Task: estimate the DFT-r2SCAN result for Y6Cu5Al (Cmmm).
Answer: formation enthalpy -0.2 eV atom⁻¹

Task: estimate the DFT-r2SCAN result for Y2Ni3 (Immm).
Answer: imaginary part of the interband dielectric function at 0.5 eV 60, imaginary part of the interband dielectric function at 0.75 eV 43, imaginary part of the interband dielectric function at 1 eV 32, imaginary part of the interband dielectric function at 1.25 eV 28, imaginary part of the interband dielectric function at 1.5 eV 27 and imaginary part of the interband dielectric function at 2 eV 22

Task: estimate the DFT-HSE06 result for Fr2YInBr6 (Fm-3m).
Answer: calculated E_gap 3.5 eV

Task: estimate the DFT-r2SCAN result for BaZr2As2O (P4/mmm).
Answer: ωp 3.31 eV, vF,rms 4.94 ×10⁵ m/s, ρ0λ product 23.5 ×10⁻¹⁶ Ω m², minimum plasma frequency 2.53 eV, ωp,max 3.63 eV and product of resistivity and electron mean free path along the most favourable axis 19.4 ×10⁻¹⁶ Ω m²

Task: estimate the r2SCAN+rVV10 shifted to the HSE06 gap result for KPrGeSe4 (P21).
Answer: refractive index at 589 nm nearly normal to the ab plane 2.47, refractive index along the b axis at 589 nm 2.61 and RI at 589 nm (vibration direction 3° from a) 2.63

Q: What does DFT-r2SCAN give for Th3N4 (R-3m)?
A: The electron effective mass is 0.96 m₀.

Q: What does DFT-r2SCAN give for CoRuP (P4/nmm)?
A: The imaginary part of the interband dielectric function at 3 eV is 15 and the imaginary part of the interband dielectric function at 5 eV is 7.6.

Q: What does DFT-r2SCAN give for Ti9C2O4 (P-3c1)?
A: The ωp is 2.44 eV, the vF,rms is 2.44 ×10⁵ m/s, the ρ0λ product is 21.3 ×10⁻¹⁶ Ω m², the minimum plasma frequency is 2.39 eV, the ωp,max is 2.55 eV and the product of resistivity and electron mean free path along the most favourable axis is 19.3 ×10⁻¹⁶ Ω m².